Simulation summary

crystal, space group, system, theory, remark, result
monoclinic Nb₄Co₃Ni₃Cu₂, Pm, -, HSE06, -, volume 12.7 Å³ per atom
Mg2Ni3As, R-3m, -, r2SCAN, -, lattice constant a 4.996 Å; lattice constant c 11.17 Å; density 6.181 g/cm³; mean distance to the nearest neighbour 2.483 Å
rhombohedral Pt₂Cu₃Ga₂, R3m, +1.5% strain applied along the [0001] axis, PBEsol, -, "density of states within about 0.2 eV of the Fermi level 0.407 states/eV per atom; energy relative to the unstrained cell 1.905 meV/atom; uniaxial stress, positive in tension 3.011 GPa"
cubic K₃AlF₆, Fm3̄m, biaxially strained by +2% in the (001) plane, GW (G₀W₀@r2SCAN), -, calculated smallest direct gap 10.39 eV
tetragonal Ta₈Pb, I4/mmm, -, r2SCAN, -, volume 18.7 Å³ per atom
Nb10FeCo, I4/mmm, -, r2SCAN, -, volume 16.9 Å³ per atom
C32H22O2, P21/c, at 2 GPa, HSE06+D3, -, calculated smallest direct gap 2.197 eV; hole mass (harmonic mean over directions) 0.668 m_e
orthorhombic Ag₂In₂GaSn₃, C222, "(100) biaxial strain, ε∥ = +2%, ε⊥ = 0", r2SCAN, doubtful, density of states within about 0.2 eV of the Fermi level 0.328 states/eV per atom
rhombohedral In₃AlSb₄, R3̄m, -, PBEsol, -, density of states within about 0.2 eV of the Fermi level 0.587 states/eV per atom
tetragonal Co₂TaSi₂, I4/mmm, -, PET-OMat-S (machine-learned potential), -, lowest optical phonon at the zone centre (negative if imaginary) 117.5 cm⁻¹
rhombohedral Mg₂GaAl₃O₈, R3m, -, PBEsol, doubtful, hole mass (harmonic mean over directions) 1.867 m_e
delafossite LaCuO2, R-3m, +1.5% biaxial strain in the (11-20) plane, PBEsol, -, "energy relative to the unstrained cell 4.772 meV/atom; mean in-plane stress, positive in tension 2.854 GPa"